PBEsol on r2SCAN geometries predicts that Na substituting for Ti in amorphous TiN (mean of the per-site values) (remark: not checked against measurements; a learned potential made the glass; sites were chosen for an easy hop of the host's atom) has a ΔE‡ for the hop into a neighboring Ti vacancy of 0.43 eV. RPBE on r2SCAN geometries predicts that In substituting for Ti in amorphous Ti42C17N41 (mean of the per-site values) (remark: not checked against measurements; a learned potential made the glass; some hops end in hardly any well; sites were chosen for an easy hop of the host's atom) has a ΔE‡ for the hop into a neighboring Ti vacancy of 0.40 eV. PBEsol on r2SCAN geometries gives W substituting for Ti in amorphous Ti38B25N37 (mean of the per-site values) (remark: not checked against measurements; a learned potential made the glass; the electronic state varies in some hops; sites were chosen for an easy hop of the host's atom) a ΔE‡ for the hop into a neighboring Ti vacancy of 2.05 eV and an excess activation energy of vacancy-mediated hopping over Ti's own (hop barrier difference less vacancy binding) of 0.91 eV. PBEsol on r2SCAN geometries predicts that Cu substituting for Ti in amorphous TiSi (mean of the per-site values) (remark: not checked against measurements; a learned potential made the glass; other atoms move most in some hops; sites were chosen for an easy hop of the host's atom) has a ΔE‡ for the hop into a neighboring Ti vacancy of 0.16 eV. PBEsol on r2SCAN geometries predicts that Pt substituting for Ti in amorphous TiN (mean of the per-site values) (remark: not checked against measurements; a learned potential made the glass; sites were chosen for an easy hop of the host's atom) has a ΔE‡ for the hop into a neighboring Ti vacancy of 0.39 eV. PBEsol on r2SCAN geometries gives Zr on Ti's site in amorphous Ti42C17N41 (mean over sites) (remark: not checked against measurements; a learned potential made the glass; sites were chosen for an easy hop of the host's atom) a ΔE‡ for the hop into a neighboring Ti vacancy of 1.01 eV. RPBE on r2SCAN geometries predicts that Al substituting for Ti in amorphous Ti35Al15N50 (mean of the per-site values) (remark: not checked against measurements; a learned potential made the glass; some hops end in hardly any well; sites were chosen for an easy hop of the host's atom) has a ΔE‡ for the hop into a neighboring Ti vacancy of 0.36 eV and an excess activation energy of vacancy-mediated hopping over Ti's own (hop barrier difference less vacancy binding) of -0.27 eV. RPBE on r2SCAN geometries predicts that Si substituting for Ti in amorphous Ti42Si8N50 (mean of the per-site values) (remark: not checked against measurements; a learned potential made the glass; sites were chosen for an easy hop of the host's atom) has a ΔE‡ for the hop into a neighboring Ti vacancy of 1.08 eV. PBEsol on r2SCAN geometries gives Cu substituting for Ti in amorphous Ti42C17N41 (mean of the per-site values) (remark: not checked against measurements; a learned potential made the glass; some hops end in hardly any well; sites were chosen for an easy hop of the host's atom) a ΔE‡ for the hop into a neighboring Ti vacancy of 0.67 eV. RPBE on r2SCAN geometries predicts that Ge substituting for Ti in amorphous TiN (mean of the per-site values) (remark: not checked against measurements; a learned potential made the glass; some hops don't start from their lowest state; sites were chosen for an easy hop of the host's atom) has a ΔE‡ for the hop into a neighboring Ti vacancy of 0.70 eV. PBEsol on r2SCAN geometries gives Sn substituting for Ti in amorphous TiSi (mean of the per-site values) (remark: not checked against measurements; a learned potential made the glass; other atoms move most in some hops; some hops end in hardly any well; sites were chosen for an easy hop of the host's atom) a ΔE‡ for the hop into a neighboring Ti vacancy of 0.34 eV. PBEsol on r2SCAN geometries predicts that Ir on Ti's site in amorphous TiN (mean over sites) (remark: not checked against measurements; a learned potential made the glass; some hops don't start from their lowest state; sites were chosen for an easy hop of the host's atom) has a ΔE‡ for the hop into a neighboring Ti vacancy of 0.62 eV.